Calculations on Ge-O bond breaking by HF(aq) in GeO2 modeled as a Ge(OH)3-OGe(OH)3 cluster (1 explicit waters beyond the reactants, c(etchant) = 1 mol/L, associative) with LC-ωPBE-D3(BJ)/SMD//B3LYP-D4 (remark: this method missed its lab check) yield a free energy of the Ge–O bond-breaking transition state TS4 relative to the isolated reactants at 25 °C of 23.5 kJ/mol and a relative free energy of the product complex (PC) at 25 °C, with the sum of the isolated reactants set to zero of 14.0 kJ/mol. With LC-ωPBE-D3(BJ)/SMD//B3LYP-D4, we obtain for the aqueous cleavage of the Si-N bond of Si(NHSiH3)(NH2)2-NHSiH3 (a cluster model of silicon nitride) by HF2⁻ with NH4⁺ (3 further explicit waters, etchant at 1 mol/L, its parts already together, associative path) (remark: this method missed its lab check; in ωB97M-V/SMD it lies below a neighboring minimum, so is no barrier from that side) a TS4 Gibbs energy ΔG referenced to the separate reactants at 25 °C (transfer of hydrogen) of -23.8 kJ/mol.